Simulation summary

Pt<sub>2</sub>Rh<sub>3</sub>Ru<sub>2</sub> [C2/m]
functional: PET-OMAD-S (machine-learned potential)
ΔH<sub>f</sub>: 0.01 eV per atom

Cs2SnCl6 [P-3m1], (10-10) surface, 6.2 Å film
functional: DFT-HSE06
surface formation energy: 0.10 J m-2

HgSn<sub>2</sub>S<sub>3</sub> [I4/mmm]
functional: r²SCAN+SOC
density of electronic states g(E) within roughly 0.4 eV on either side of the Fermi level: 0.269 states/eV per atom

Pt6CuSb [Fm-3m]
functional: r²SCAN+SOC
density of electronic states g(E) within roughly 0.4 eV on either side of the Fermi level: 0.704 states/eV per atom